Formula, System, Functional, Remark, Result
Si–H bond scission by OH⁻(aq) in the Si(OSiH3)3–H cluster representing the native oxide of Si, "1 M etchant, 3 more waters treated explicitly, associative channel", PBE0-D3(BJ)/SMD//B3LYP-D4, this method missed its lab check, "Gibbs energy barrier at 25 °C (largest rise from the reactants or any minimum reached first) 48.9 kJ/mol; log10 of the Eyring rate per bond in s⁻¹ (25 °C, 1 mol/L of etchant) 4.2"
Si–N bond cleavage in Si(OH)3-N(CH3)2 (a cluster model of SiCN) by HF2⁻ in aqueous solution, "1 M etchant, 3 more waters treated explicitly, associative channel", ωB97M-V/C-PCM//B3LYP-D4, this method missed its lab check; ωB97M-V's Si-N barriers are far below those from measured etch rates, "Gibbs energy barrier at 25 °C (largest rise from the reactants or any minimum reached first) 24.0 kJ/mol; log10 of the Eyring rate per bond in s⁻¹ (25 °C, 1 mol/L of etchant) 8.6"
aqueous Si-Si bond oxidation reaction Si(SiH3)(OH)F-SiH3 + H2O2 (cluster model of silicon), "3 additional explicit water molecules, 1 M etchant, stepwise oxidation", ωB97M-V/C-PCM//B3LYP-D4, this method missed its lab check, "Gibbs energy barrier at 25 °C (largest rise from the reactants or any minimum reached first) 91.3 kJ/mol; log10 of the Eyring rate per bond in s⁻¹ (25 °C, 1 mol/L of etchant) -3.2"
aqueous-phase Si–O bond scission in the SiO2 cluster model Si(OH)3-OSi(OH)3 by HF in the presence of HCl, "3 additional explicit water molecules, 1 M preassociated etchant, associative pathway", ωB97M-V/C-PCM//B3LYP-D4, this method missed its lab check, "Gibbs energy barrier at 25 °C (largest rise from the reactants or any minimum reached first) 51.2 kJ/mol; log10 of the Eyring rate per bond in s⁻¹ (25 °C, 1 mol/L of preassociated etchant) 3.8"
aqueous cleavage of the Si-O bond of Si(OH)2-O in the ring Si(OH)2O(SiH2O)4 (a cluster model of SiO2) by HF with H3O⁺, "3 additional explicit water molecules, 1 M preassociated etchant, associative pathway", LC-ωPBE-D3(BJ)/SMD//B3LYP-D4, this method missed its lab check, "Gibbs energy barrier at 25 °C (largest rise from the reactants or any minimum reached first) 66.0 kJ/mol; log10 of the Eyring rate per bond in s⁻¹ (25 °C, 1 mol/L of preassociated etchant) 1.2"
the aqueous cleavage of the Nb-N bond of NbO(OH)2-NHNbO(OH)2 (a cluster model of the oxidised surface of a nitride of Nb) by acid hydrolysis with H3O⁺, "3 further explicit waters, etchant at 1 mol/L, hydrolysis", ωB97M-V/SMD//B3LYP-D4, "this method missed its lab check; rough, as its top isn't a saddle; the metal has fewer neighbors than in many solids, so may react far more easily than its film; the metal may hold too few waters; ωB97M-V's barriers on metals are below measured ones; forms with a further bridge, which can be much lower, were left out", "Gibbs energy barrier at 25 °C (largest rise from the reactants or any minimum reached first) 31.8 kJ/mol; log10 of the Eyring rate per bond in s⁻¹ (25 °C, 1 mol/L of etchant) 7.2"
the aqueous cleavage of the Ge-O bond of GeH2(SiH3)-OH (a cluster model of SiGe) by H2O2 (keeping its O-O bond), "3 further explicit waters, etchant at 1 mol/L, associative path", ωB97M-V/C-PCM//B3LYP-D4, this method missed its lab check, "Gibbs energy barrier at 25 °C (largest rise from the reactants or any minimum reached first) 96.3 kJ/mol; log10 of the Eyring rate per bond in s⁻¹ (25 °C, 1 mol/L of etchant) -4.1"
aqueous cleavage of the Ge-S bond of Ge(OH)3-SGeH3 (a cluster model of sulfur-passivated germanium) by F⁻, "1 M etchant, 3 more waters treated explicitly, associative channel", LC-ωPBE-D3(BJ)/SMD//B3LYP-D4, this method missed its lab check, "Gibbs energy barrier at 25 °C (largest rise from the reactants or any minimum reached first) 57.4 kJ/mol; log10 of the Eyring rate per bond in s⁻¹ (25 °C, 1 mol/L of etchant) 2.7"
"Si–O scission (cluster: Si(CH3)(OH)2-OSiH3, model for: low-k SiCOH, etchant: aq. H3PO4 with H3O⁺)", "3 additional explicit water molecules, 1 M preassociated etchant, direct pathway without an adduct, not the lowest pathway found", LC-ωPBE-D3(BJ)/SMD//B3LYP-D4, this method missed its lab check, Gibbs energy barrier at 25 °C (largest rise from the reactants or any minimum reached first) 68.8 kJ/mol
H3PO4-mediated Si–O bond scission in the SiO2 model cluster Si(OH)2F-OSi(OH)3 in water, "1 M etchant, 3 more waters treated explicitly, associative channel", PBE0-D3(BJ)/SMD//B3LYP-D4, this method missed its lab check, "Gibbs energy barrier at 25 °C (largest rise from the reactants or any minimum reached first) 52.1 kJ/mol; log10 of the Eyring rate per bond in s⁻¹ (25 °C, 1 mol/L of etchant) 3.7"
the aqueous cleavage of the Si-O bond of Si(OH)2-O in the ring Si(OH)2O(Si(OH)2O)2 (a cluster model of strained SiO2) by H3PO4, "3 further explicit waters, etchant at 1 mol/L, an alternative to the lowest path found, associative path", PBE0-D3(BJ)/SMD//B3LYP-D4, this method missed its lab check, Gibbs energy barrier at 25 °C (largest rise from the reactants or any minimum reached first) 73.4 kJ/mol
the aqueous cleavage of the Si-O bond of Si(OH)3-OH by HF with HCl, "3 further explicit waters, etchant at 1 mol/L, its parts already together, an alternative to the lowest path found, associative path", ωB97M-V/SMD//B3LYP-D4, this method missed its lab check, Gibbs energy barrier at 25 °C (largest rise from the reactants or any minimum reached first) 61.3 kJ/mol
aqueous-phase silicon–oxygen bond scission by OH⁻ in silicon oxynitride modeled as the Si(NH2)3-OSiH3 cluster, "1 M etchant, 3 more waters treated explicitly, associative channel", ωB97M-V/C-PCM//B3LYP-D4, this method missed its lab check, "Gibbs energy barrier at 25 °C (largest rise from the reactants or any minimum reached first) 71.9 kJ/mol; log10 of the Eyring rate per bond in s⁻¹ (25 °C, 1 mol/L of etchant) 0.2"
Ge-Si bond-breaking step in wet etching of SiGe (modeled by the Ge(GeH3)2(OH)-SiH3 cluster) by liquid water, "3 additional explicit water molecules, pure water, direct pathway without an adduct, not the lowest path found", ωB97M-V/SMD//B3LYP-D4, "this method missed its lab check; rough, as a constrained structure stands in for a saddle; ωB97M-V's barriers for Ge and SiGe are far above those from measured etch rates", Gibbs energy barrier at 25 °C (largest rise from the reactants or any minimum reached first) 167.7 kJ/mol
Si–Si bond cleavage in the silicon cluster model Si(SiH3)2(OH)-SiH3 by HF with HCl in aqueous solution, "3 additional explicit water molecules, 1 M preassociated etchant, associative pathway", r2SCAN-D4/SMD//B3LYP-D4, this method missed its lab check, "Gibbs energy barrier at 25 °C (largest rise from the reactants or any minimum reached first) 120.3 kJ/mol; log10 of the Eyring rate per bond in s⁻¹ (25 °C, 1 mol/L of preassociated etchant) -8.3"
Ge–H bond-breaking reaction of Ge(OH)3-H with water in the aqueous phase, associative reaction in pure water with 3 more waters included explicitly, LC-ωPBE-D3(BJ)/SMD//B3LYP-D4, this method missed its lab check; ωB97M-V's barriers for Ge and SiGe are far above those from measured etch rates, "Gibbs energy barrier at 25 °C (largest rise from the reactants or any minimum reached first) 148.1 kJ/mol; log10 of the Eyring rate per bond in s⁻¹ (25 °C, in pure water) -13.2"